{"compound": "cubic ordered Ta0.75Nb0.25Rh3", "space_group": "Im-3m, #229", "method": "r²SCAN", "formation energy from the elements [eV/atom]": -0.62}
{"compound": "rock-salt SnAs", "space_group": "Fm-3m", "system": "(110) surface, 8.1 Å film", "method": "r²SCAN+rVV10", "remark": "doubtful: it includes the strain energy of another functional's geometry", "surface energy γ [J/m2]": 0.69}
{"compound": "orthorhombic Ta6Mo5Co", "space_group": "Immm, #71", "system": "neutral molybdenum-site vacancy (VMo) (site 3 of 3), relative to the pure elements, supercell of 24 atoms", "method": "r²SCAN", "formation energy E_f [eV]": 2.93}
{"compound": "Ba4Au3", "system": "film, in (10-11) orientation,, thickness: approx. 9 Å", "method": "r²SCAN", "DOS within ~0.2 eV of EF [states/eV per atom]": 0.926}
{"compound": "orthorhombic CoNi", "space_group": "Pnma, #62", "system": "(100) surface plane, 8.5 Å thick film", "method": "HSE06", "DOS within ~0.2 eV of EF [states/eV per atom]": 0.257, "spin polarization around the Fermi energy [%]": -5.65, "largest atomic spin magnetic moment [μB]": 2.226}
{"compound": "monoclinic KAg3ClF5", "space_group": "Pm, #6", "method": "HLE17", "DOS within ~0.4 eV of EF [states/eV per atom]": 0.440}
{"compound": "orthorhombic Ni6InPdSn3Sb", "space_group": "Pmm2, #25", "method": "r²SCAN", "transverse elastic wave velocity in the polycrystal [km/s]": 2.067, "Debye temperature from elastic constants [K]": 272.3}
{"compound": "monoclinic LaAsP", "space_group": "P21/c, #14", "system": "(110) surface plane, 10.1 Å thick film", "method": "r²SCAN+SOC", "remark": "doubtful: it includes the strain energy of another functional's geometry", "surface energy γ [J/m2]": 1.06}
{"compound": "tetragonal Ta5Sb4", "space_group": "I4/m, #87", "system": "(001) surface plane, 3.5 Å thick film", "method": "PBEsol", "surface energy γ [J/m2]": 1.75}
{"compound": "AgIn3", "space_group": "P-6m2", "system": "(11-20) surface, 6.5 Å film", "method": "AM05", "remark": "doubtful: the cells may differ in a second way, such as a distortion that only some of them made, so their differences needn't come from the stated change", "work function Φ [eV]": 3.82}
{"compound": "tetragonal TiMo2", "space_group": "I4/mmm, #139", "system": "(110) surface plane, 6.6 Å thick film", "method": "r²SCAN+SOC", "surface energy γ [J/m2]": 2.70}
{"compound": "rhombohedral TiNb2Ru4Al", "space_group": "R-3m, #166", "system": "mercury substitutional on aluminum (HgAl), 1 out of 4", "method": "rVV10", "remark": "doubtful: it includes the strain energy of another functional's geometry", "substitutional energy [eV]": 2.62}